Computed values

According to r2SCAN, the hydrogen interstitial (H_i) in ferroelectric orthorhombic hafnium(IV) oxide (charge -1, C1 symmetry, local vibrational mode: the 3rd highest of 3) has a harmonic wavenumber ν̃ of 1122 cm⁻¹, a harmonic vibrational frequency (96-site supercell, single k-point) of 1126 cm⁻¹ and a harmonic frequency with the defect's H replaced by D of 849 cm⁻¹. At the PBE0-D3(BJ)//ωB97X-D3(BJ) level, the gas-phase dissociative electron attachment e⁻ + SnMe(OMe) → SnMe + OCH3⁻ (remark: not checked against measurements) shows a thermochemical threshold at 0 K of 1.81 eV. At the ωB97M-V//ωB97X-D3(BJ) level, gaseous Ru(CO)3(OH2) (name: aquatricarbonylruthenium) shows a Ru 4d component of the MO emptied upon vertical ionization of 76 %, a Ru 5s component of the MO emptied upon vertical ionization of 9 %, a C 2p component of the MO emptied upon vertical ionization of 6 %, an O 2p component of the MO emptied upon vertical ionization of 6 % and an RMS radius of the orbital vacated by vertical ionization of 1.4 Å. At the harmonic transition-state theory on optB88-vdW//rev-vdW-DF2 level, the surface reaction H2O* + I* → HI* + OH* on the Al-terminated (001) surface of θ-CuAl2 (remark: the same calculation in rev-vdW-DF2 missed its lab check on barriers) shows a log10 of the forward rate constant in site⁻¹ s⁻¹ at 200 °C and unit coverages of 6.6, a log10 of the forward rate constant in site⁻¹ s⁻¹ at 300 °C and unit coverages of 7.6, a log10 of the forward rate constant in site⁻¹ s⁻¹ at 400 °C and unit coverages of 8.3 and a log₁₀(k_−1/s⁻¹), reverse step, per site with θ = 1 for each reacting adsorbate, T = 300 °C of 10.2. According to r2SCAN+rVV10//rev-vdW-DF2, the reaction cymene* + O* → cyclo[C(C(CH3)2)CHCHC(CH3)CHCH]* + OH* on Ru(0001) (cymene: p-cymene) (remark: not checked against measurements) has a reaction energy E_rxn, non-interacting separate adsorbates of 0.08 eV. According to transition-state theory on ωB97M-V//r2SCAN+rVV10, NH3 adsorbed on a full inhibitor layer of bis(dimethylamino)dimethylsilane (bound by SiMe2(NMe2)2 + H* → SiC4H12N* + C2H7N; 2.1 per nm²) on amorphous SiO2 with 4.1 OH per nm² (1.45 nm² cell, gas at 10 Pa) (remark: r2SCAN+rVV10 missed its lab check on layers' densities and losses; one patch of a glass that a learned potential made; the slab has a lower form) has a log10 of the equilibrium site occupancy (fraction of sites) by the intact molecule at 250 °C, neglecting reactions of -8.6. At the HSE06 on r2SCAN geometries level, a Ga atom (bonded to 4 O at 1.83 to 1.91 Å) (the lower in coupling of 2 such) in low-density amorphous structure of InGaZnO4 at 5.24 grams per cubic centimetre (non-defective cell, melt-quench realization 7) (remark: such values missed their lab check; a learned potential made the glass) shows a ⁷¹Ga C_Q of -16.1 MHz. According to optB88-vdW//rev-vdW-DF2, the SiBr3/Mo(110) adsorption system (remark: the same calculation in rev-vdW-DF2 missed its lab check; some starts fell apart, so it may be short-lived) has a formation energy w.r.t. HBr(g) + SiH4(g) + H2(g) of -4.06 eV. According to r2SCAN ΔSCF on r2SCAN+rVV10 geometries, a Hf atom (in Cl3Hf; bonded to 3 Cl, and to 3 O of the surface) of the adsorbed product of the step O-H* + HfCl4 → O-HfCl3* + HCl on hydroxylated hexagonal La2O3(0001), with 10.0 OH per nm² (coverage 0.83 per nm²) (remark: not checked against measurements; one of several forms of this termination; the surface is metastable, as it has a lower form; the product may have lower forms; a little less sure, as it converged slowly; less sure for a transition metal in a compound) has a ΔEB(Hf 4f7/2) relative to Hf bound to 4 Cl in HfCl4(g) of -4.03 eV and a screening contribution to the Hf 4f7/2 binding energy shift with respect to Hf bound to 4 Cl atoms in gaseous HfCl4 of -1.12 eV. According to scalar-relativistic Hartree-Fock, an isolated pair of neutral Kr and In atoms (lowest electronic state found, head-on collision, by centre-of-mass energy) (remark: not checked against measurements) has a distance of closest approach r0 at E = 1 eV of 2.649 Å, a distance of closest approach r0 at E = 3 eV of 2.251 Å, a distance of closest approach r0 at E = 10 eV of 1.856 Å, a distance of closest approach r0 at E = 30 eV of 1.525 Å, a distance of closest approach r0 at E = 100 eV of 1.187 Å and a distance of closest approach r0 at E = 300 eV of 0.926 Å. According to LDA, anatase-type TiO2 with Ti-site co-doping by 1 Sc and 1 Ta per 8 formula units (most stable of the configurations tested, unstressed P-42m structure, axes as in ideal anatase with a ≤ b) (remark: the same calculation in PBEsol on the r2SCAN+rVV10 structure missed its lab check) has a high-frequency dielectric constant along a of 6.35, a high-frequency dielectric constant along b of 6.35 and a high-frequency relative permittivity parallel to the c axis of 5.72. At the PBEsol on rescaled r2SCAN geometries level, an added oxygen atom in amorphous Ta2N (most favorable site in a single supercell, 1.99, 2.14 and 2.36 Å from nearby Ta atoms, zero-point energy not included) (remark: not checked against measurements; a most stable site has a host atom moved to another place, and a lower one may have been missed; a learned potential made the glass) shows an incorporation energy per atom at the most stable site (triplet O2 gas reference) of -3.70 eV.